Calculations on MnTe in F-43m with r2SCAN+rVV10 yield a net magnetic moment μ of 0.00 μB/atom.
Calculations on tetragonal Sr4GeTe2 in I-42d with r2SCAN+rVV10 yield a net magnetic moment μ of 0.00 μB/atom.
Calculations on orthorhombic Zr2IrSn in Pmn21 with r2SCAN meta-GGA yield a net magnetic moment μ of 0.00 μB/atom.
With r2SCAN meta-GGA, we obtain for CdCoFe2V2O10 in Pmn21 (remark: the magnetic order is undecided) a net magnetic moment μ of 0.00 μB/atom.
Calculations on TeSeO4 in Pmc21 with r2SCAN+rVV10 yield a net magnetic moment μ of 0.00 μB/atom.
With r2SCAN+rVV10, we obtain for trigonal vanadium(IV) telluride in P-3m1 a net magnetic moment μ of 0.00 μB/atom.
With r2SCAN meta-GGA, we obtain for orthorhombic CrFeAs2 in Pnnm (remark: the magnetic order is undecided) a net magnetic moment μ of 1.40 μB/atom.
Calculations on monoclinic Gd2IrO5 in P21 with r2SCAN meta-GGA yield a net magnetic moment μ of 0.00 μB/atom.
Calculations on tetragonal MnFeAl in P4/mmm with r2SCAN meta-GGA yield a net magnetic moment μ of 1.90 μB/atom.
With r2SCAN+rVV10, we obtain for triclinic RhSbTeO6 in P-1 a net magnetic moment μ of 0.00 μB/atom.
With r2SCAN+rVV10, we obtain for CuRu2OI6 in P2/c (remark: the magnetic order is undecided) a net magnetic moment μ of 0.08 μB/atom.
Calculations on rhombohedral SrZrN2 in R-3m with r2SCAN meta-GGA yield a net magnetic moment μ of 0.00 μB/atom.
Calculations on orthorhombic YV5Co3 in Pmm2 with r2SCAN meta-GGA yield a net magnetic moment μ of 0.11 μB/atom.
Calculations on Cu2RhO2F in R-3m with r2SCAN meta-GGA yield a net magnetic moment μ of 0.00 μB/atom.
Calculations on cubic ZnFe3N4 in P-43m with r2SCAN meta-GGA yield a net magnetic moment μ of 0.00 μB/atom.
With r2SCAN+U, we obtain for NiCoFeO2(BO3) in Pbam (remark: the magnetic order is undecided) a net magnetic moment μ of 0.33 μB/atom.
Calculations on monoclinic NbV2O6 in C2/m with r2SCAN+U yield a net magnetic moment μ of 0.00 μB/atom.
Calculations on orthorhombic LaMnFeGaGe in Imm2 with r2SCAN meta-GGA yield a net magnetic moment μ of 0.22 μB/atom.
With r2SCAN+rVV10, we obtain for RhIrS3 in P21/c a net magnetic moment μ of 0.00 μB/atom.
Calculations on orthorhombic Mn8Si in Cmcm with r2SCAN meta-GGA yield a net magnetic moment μ of 0.34 μB/atom.
Calculations on Ti2MnC2H in P4/nmm with r2SCAN meta-GGA yield a net magnetic moment μ of 0.60 μB/atom.
Calculations on orthorhombic Ga2MoO5 in Pnnm with r2SCAN meta-GGA yield a net magnetic moment μ of 0.00 μB/atom.
With r2SCAN+rVV10, we obtain for tetragonal Y2Pt2Te5 in P42/m a net magnetic moment μ of 0.00 μB/atom.
Calculations on monoclinic Ba2MoSnAs4 in P21/c with r2SCAN meta-GGA yield a net magnetic moment μ of 0.00 μB/atom.
Calculations on tetragonal V2Si in I4/mmm with r2SCAN meta-GGA yield a net magnetic moment μ of 0.00 μB/atom.
With r2SCAN+rVV10, we obtain for Ge3MoN4 in Pmc21 a net magnetic moment μ of 0.00 μB/atom.
With r2SCAN meta-GGA, we obtain for orthorhombic Rh3Si in Pmma (remark: the magnetic order is undecided) a net magnetic moment μ of 0.28 μB/atom.
With r2SCAN meta-GGA, we obtain for InRuO3 in P21/c (remark: the magnetic order is undecided) a net magnetic moment μ of 0.20 μB/atom.
Calculations on Mn4PbAs2 in R-3m with r2SCAN meta-GGA yield a net magnetic moment μ of 0.00 μB/atom.
With r2SCAN meta-GGA, we obtain for Ta4Si in P21/m a net magnetic moment μ of 0.00 μB/atom.
With r2SCAN+rVV10, we obtain for orthorhombic GeV3OS4 in Amm2 a net magnetic moment μ of 0.00 μB/atom.
With r2SCAN+rVV10, we obtain for monoclinic Li2MgSiTe4 in C2/m a net magnetic moment μ of 0.00 μB/atom.